DFT results

* La2Ni2Cd (space group Cmmm): r²SCAN crystal density 7.33 g/cm3, decomposition energy (negative if stable) -12 meV atom⁻¹, crystal binding energy relative to isolated atoms 3.99 eV atom⁻¹, DOS at the Fermi level 0.72 per eV per atom